Simulation summary

1. Na₃La₂AcSe₆ (space group C2/m): r2SCAN+rVV10 formation energy -2.01 eV atom⁻¹
2. CaSc₄Al₅ (space group P4/mmm): DFT (r2SCAN) principal EFG component V_zz at the Ca site -0.88 ×10²¹ V/m², Ca-site field-gradient asymmetry parameter 0.00, magnitude of the Ca quadrupole coupling constant 0.872 MHz, highest ν_NQR(Ca) 0.187 MHz
3. Ti₃MoIr (space group Cmcm): DFT (r2SCAN) net magnetic moment μ 0.00 μB/atom
4. Ba₆RhPtAu (space group P3̄1c): DFT (r2SCAN) V/N 44.4 Å3/atom
5. NiPt₂ (space group Cmcm): DFT (r2SCAN) average QTAIM charge of Ni 0.49 e, average QTAIM charge of Pt -0.24 e
6. BaCaAgBi (space group F4̄3m): hybrid DFT (HSE06) calculated electronic band gap 0.18 eV
7. BOF (space group Cm): hybrid DFT (HSE06) calculated direct band gap 9.00 eV, bandgap calculated with spin–orbit coupling (SOC) 9.00 eV
8. SrIrF₅ (space group C2/c): DFT (r2SCAN) n(Ir 5d) per atom summed over filled states 6.9, centre of gravity of the occupied Ir 5d states with respect to the top of the valence band -2.07 eV, n(F 2p) per atom summed over filled states 5.6, centre of gravity of the occupied F 2p states with respect to the top of the valence band -5.24 eV